| compound | system | theory | I-H distance in the transition state (breaking bond) [Å] | N-H distance in the transition state (forming bond) [Å] | magnitude of the transition state's imaginary frequency (rigid slab) [cm-1] | net Bader charge on the adsorbate in the transition state [e] | zero-point correction to the forward barrier [eV] |
|---|---|---|---|---|---|---|---|
| reaction Me-amd* + HI* → HMe-amd* + I* on Ru(0001) | HMe-amd: N,N'-dimethylacetamidine, Me-amd: N,N'-dimethylacetamidinate | rev-vdW-DF2 | 1.73 | 2.05 | 192 | -0.56 | -0.04 |